Calculated properties

| Compound | System | Functional | Remark | C_Q(¹⁷O) [MHz] | EFG tensor asymmetry |
|---|---|---|---|---|---|
| amorphous InGaZnO4 of low density (4.75 g/cm³) | O atom (bonded to 1 Ga and 2 Zn; to 1 In, 1 Ga and 2 Zn without the defect; 3.02 Å from the defect) at an O vacancy (charge 0; the missing O was bonded to 1 In and 2 Zn; nearest metals In at 2.0 Å, Zn at 2.2 Å, Zn at 2.6 Å, Ga at 3.1 Å and Ga at 3.3 Å) | r2SCAN | such values missed their lab check; a learned potential made the glass; includes a lasting rearrangement of the glass | 3.94 | 0.22 |